crystal	symmetry	method	remark	net spin moment [Bohr magnetons per atom]
MgZnSi<sub>2</sub>N<sub>4</sub>	Pc	hybrid DFT (HSE06)	-	0.00
AlMoO3	R-3	r2SCAN+U	-	0.00
TiW2Au	P4/nmm	DFT (r2SCAN)	the magnetic order is undecided	0.18
Ti2Ni4Pd5Zn	P4/mmm	DFT (r2SCAN)	the magnetic order is undecided	0.07
Sr<sub>16</sub>Ca<sub>7</sub>AlNbW<sub>7</sub>O<sub>48</sub>	P1	r2SCANh	-	0.00
ThPdIn	P-62m	DFT (r2SCAN)	-	0.00
Cs<sub>10</sub>AgBiCu<sub>4</sub>Nb<sub>4</sub>Te<sub>20</sub>	C2	DFT (r2SCAN)	-	0.00
Hf<sub>2</sub>TaOs<sub>4</sub>In	P4/mmm	DFT (r2SCAN)	-	0.00
TlNdP2S7	P21/c	r2SCAN+rVV10	4f moments left out	0.00
CaAlSnN<sub>3</sub>	Cc	hybrid DFT (HSE06)	-	0.00
RhCuGa<sub>2</sub>	Fm-3m	DFT (r2SCAN)	-	0.00
RbTiTe<sub>2</sub>	R-3m	r2SCAN+rVV10	the magnetic order is undecided	0.25